Computed values

RbCsTeI6 [F-43m] by HSE06 -> calculated band gap 1.79 eV
CoYS3 [Pm-3m] by PBEsol -> volume 17.1 Å³ per atom
4H diamond (C) by LDA -> shear modulus (Hill average) 553.1 GPa, Young's modulus (Hill average) 1187 GPa, elastic constant C11 1242 GPa, elastic constant C12 107.3 GPa, elastic constant C13 37.83 GPa [experiment: C (diamond, Fd-3m): shear modulus = 535.7 GPa (298 K, isotropic average), Young's modulus = 1000 GPa]
Ba3Si2 [P43212] by PBE+D3 -> hole mass (harmonic mean over directions) 1.674 m_e
Sn3SrBa2O9 [Cmmm] by PBEsol -> formation energy -2.33 eV per atom
ZrTiN2 [P4/mmm] by PBE -> volume 11.0 Å³ per atom
EuPbS2 [R-3m], -4.5% biaxial strain in the (0001) plane by SevenNet-l3i5 (machine-learned potential) -> volume 25.4 Å³ per atom
Eu2CoAg [P4/mmm] by PET-OMat-S (machine-learned potential) (remark: without LO-TO splitting) -> highest zone-center phonon frequency 126 cm⁻¹